Computed values

When an isolated Cu adatom on strained Pt(111) (in-plane εxx = εyy = −3%) is calculated with r2SCAN+rVV10 (remark: the program warned about an electronic state), the distance to the nearest Pt atom (at the easiest hop's saddle) is 2.41 Å, the height above the clean surface's outermost atom (at the easiest hop's saddle) is 1.90 Å, the Bader charge (at the easiest hop's saddle) is 0.42 e and the magnitude of its Hirshfeld spin moment (at the easiest hop's saddle) is 0.00 μB.